Simulation summary

formula & method & remark & relative energy of the lower-edge step site (terrace = 0) [eV] \\
\hline
a single Mn adatom at a B step (with a triangular microfacet) of Re(0001) & RPBE & - & -0.400 \\
isolated Mn adatom at the B-type step (triangular microfacet) on Pd(111) & GGA-PBEsol & - & -0.831 \\
Ni/Rh(100), single adatom at a close-packed step & r2SCAN+rVV10 & the program warned about an electronic state; the slab's magnetism may be an artefact & -0.389 \\
Fe/Ni(100), single adatom at a close-packed step & RPBE & - & -0.359 \\
a single Sn adatom at a close-packed step of Ta(110) & r2SCAN+rVV10 & the program warned about an electronic state; the slab's magnetism may be an artefact & -1.053 \\
a single In adatom at a close-packed step of Ir(100) & RPBE & - & -0.191 \\
isolated Ti adatom at the B-type step (triangular microfacet) on Al(111) & r2SCAN+rVV10 & the adatom is metastable, as it's lower once it enters or rearranges the surface; functionals disagree on its spin & -1.078 \\
isolated Al adatom at the B-type step (triangular microfacet) on Pt(111) & RPBE & - & -0.703 \\